First-principles data

Within r2SCAN+rVV10, a cluster of 6 antimony atoms on hydroxylated monoclinic HfO2(-111) with terminal and bridging OH densities of 2.3 and 2.3 per nm² (most stable structure located, not reacted with the substrate) (remark: this method missed its lab check) is found to have a binding energy per atom against isolated adatoms (positive if bound) of 1.54 eV, an energy to detach one atom as an isolated adatom of 1.97 eV, a binding energy per atom against free atoms (positive if bound) of 2.43 eV, an energy to split into adsorbed clusters of 4 and 2 atoms of 0.76 eV and an energy to split into adsorbed clusters of 3 and 3 atoms of 1.47 eV.

adsorbed Sn cluster of size n = 4 on Rh(111) (most stable structure located, not reacted with the substrate) was studied in r2SCAN+rVV10 (remark: this method missed its lab check; the program warned about an electronic state; the slab's magnetism may be an artefact), where its binding energy per atom against isolated adatoms (positive if bound) equals 0.08 eV, its energy to detach one atom as an isolated adatom equals 0.12 eV, its binding energy per atom against free atoms (positive if bound) equals 5.01 eV and its energy to split into adsorbed clusters of 2 and 2 atoms equals 0.12 eV.

Within PBEsol, a 5-atom Zn cluster on bare TaC(100) (lowest form found, unreacted with the surface) (remark: the same calculation in r2SCAN+rVV10 missed its lab check; a larger cell may hold a lower, longer shape) is found to have a binding energy per atom against isolated adatoms (positive if bound) of 0.58 eV, an energy to detach one atom as an isolated adatom of 0.66 eV, an energy per atom relative to the bulk metal of 0.35 eV, a binding energy per atom against free atoms (positive if bound) of 1.23 eV and an energy to split into adsorbed clusters of 3 and 2 atoms of 0.89 eV.

Within r2SCAN+rVV10, adsorbed Sn cluster of size n = 2 on Ag(111) (most stable structure located, not reacted with the substrate) (remark: this method missed its lab check) is found to have a binding energy per atom against isolated adatoms (positive if bound) of 0.38 eV, an energy to detach one atom as an isolated adatom of 0.75 eV and a binding energy per atom against free atoms (positive if bound) of 3.34 eV.